DFT results

We ran HSE on the (0 0 1) Np surface (space group #62) (d_slab = 3.5 Å) (remark: doubtful: it includes the strain energy of another functional's geometry) and found that its surface energy per unit area is 2.14 J/m2.

We ran r²SCAN on the (10-10) Li3CeSb2 surface (space group #164) (d_slab = 7.9 Å) and found that its surface energy per unit area is 0.95 J/m2.

We ran r²SCAN on the (1 0 0) Nb2Ni surface (space group #140) (d_slab = 12.3 Å) and found that its surface energy per unit area is 2.66 J/m2.

We ran SevenNet-l3i5 (machine-learned potential) on the (1 0 0) TiV3 surface (space group #129) (d_slab = 6.0 Å) and found that its surface energy per unit area is 2.16 J/m2.

We ran GGA-PBEsol on the (0 0 1) MgGaAs surface (space group #5) (d_slab = 15.0 Å) and found that its surface energy per unit area is 0.37 J/m2.

When the (1 0 1) CsRh2As2 surface (space group #139) (d_slab = 7.7 Å) is calculated with LDA (remark: doubtful: it includes the strain energy of another functional's geometry), the surface energy per unit area is 1.04 J/m2.

When the (0 1 0) Sc2Pt4AlSi surface (space group #38) (d_slab = 5.3 Å) is calculated with GGA-PBEsol, the surface energy per unit area is 1.97 J/m2.

We ran r²SCAN on the (0 0 1) TiPdP surface (space group #62) (d_slab = 14.6 Å) (remark: doubtful: it includes the strain energy of another functional's geometry) and found that its surface energy per unit area is 1.70 J/m2.

When the (11-20) Pd2CuAl3 surface (space group #164) (d_slab = 4.3 Å) is calculated with LDA (remark: doubtful: it includes the strain energy of another functional's geometry), the surface energy per unit area is 1.47 J/m2.

We ran r²SCAN on the (10-10) Fe2PtNi surface (space group #166) (d_slab = 6.8 Å) (remark: doubtful: it includes the strain energy of another functional's geometry) and found that its surface energy per unit area is 1.95 J/m2.

We ran r²SCAN on the (1 1 0) Y5Bi4S surface (space group #87) (d_slab = 6.8 Å) and found that its surface energy per unit area is 0.83 J/m2.

When the (0 0 1) NbCoSi surface (space group #129) (d_slab = 6.2 Å) is calculated with r²SCAN, the surface energy per unit area is 2.48 J/m2.

When the (010) surface of TaNbMo2 (space group Cmm2) (4.6 Å film) is calculated with HSE12 (remark: doubtful: it includes the strain energy of another functional's geometry), the surface energy per unit area is 2.91 J/m2.

We ran r²SCAN on the (1 1 0) CsInBr3 surface (space group #225) (d_slab = 12.1 Å) and found that its surface energy per unit area is 0.13 J/m2.

When the (10-10) surface of Au2Cu3In (space group P-62m) (17.0 Å film) is calculated with GGA-PBEsol (remark: doubtful: the cells may differ in a second way, such as a distortion that only some of them made, so their differences needn't come from the stated change), the surface energy per unit area is 1.06 J/m2.

We ran GGA-PBEsol on the (1 1 0) VNi2Al3 surface (space group #123) (d_slab = 3.9 Å) and found that its surface energy per unit area is 1.93 J/m2.